Within DFT-r2SCAN, the (103) surface of ScZr2N2 in Immm (remark: on (103), nearest to Zr) is found to have a DFT-r2SCAN energy of side-by-side NH3 dissociation products of -2.34 eV.
Within DFT-r2SCAN, the (100) surface of rock-salt ZrN in Fm-3m (remark: on (100), N next to Zr, H to N) is found to have a DFT-r2SCAN energy of side-by-side NH3 dissociation products of -0.15 eV.
Within DFT-r2SCAN, the (110) surface of ZnMo2O4 in Ima2 (remark: on (110), N next to Mo, H to O) is found to have a DFT-r2SCAN energy of side-by-side NH3 dissociation products of -1.11 eV.
Within DFT-r2SCAN, the (10-10) surface of Ba2Zn6Ge3 in P-62m (remark: on (10−10), N next to Ba, H to Ge) is found to have a DFT-r2SCAN energy of side-by-side NH3 dissociation products of -0.41 eV.
The (11-1) surface of AuGa in P21/m was studied in DFT-r2SCAN (remark: on (11−1), N next to Ga, H to Au and Ga), where its DFT-r2SCAN energy of side-by-side NH3 dissociation products equals 0.37 eV.
Within DFT-r2SCAN, the (111) surface of LiGa in Fd-3m (remark: on (111), N next to Li, H to Ga) is found to have a DFT-r2SCAN energy of side-by-side NH3 dissociation products of -0.32 eV.
The (110) surface of Mn2VGa in Fm-3m was studied in DFT-r2SCAN (remark: on (110), next to Mn and V), where its DFT-r2SCAN energy of side-by-side NH3 dissociation products equals -1.98 eV.
Within DFT-r2SCAN, the (10-14) surface of TiTaC2 in R-3m (remark: on (10−14), N next to Ta, H to C) is found to have a DFT-r2SCAN energy of side-by-side NH3 dissociation products of -0.15 eV.
The (130) surface of Nb4BeC2 in Cmcm was studied in DFT-r2SCAN (remark: on (130), N next to Nb, H to Be and Nb), where its DFT-r2SCAN energy of side-by-side NH3 dissociation products equals -2.54 eV.
Within DFT-r2SCAN, the (001) surface of Sc4AsSe4 in I4/m (remark: on (001), N next to Sc, H to As) is found to have a DFT-r2SCAN energy of side-by-side NH3 dissociation products of -0.04 eV.
The (103) surface of ZrCu5B2 in Immm was studied in DFT-r2SCAN (remark: on (103), N next to Cu and Zr, H to B and Zr), where its DFT-r2SCAN energy of side-by-side NH3 dissociation products equals -1.68 eV.
Within DFT-r2SCAN, the (100) surface of Mn3GaN in Pm-3m (remark: on the MnGa side of (100), N next to Ga and Mn, H to Mn) is found to have a DFT-r2SCAN energy of side-by-side NH3 dissociation products of -0.70 eV.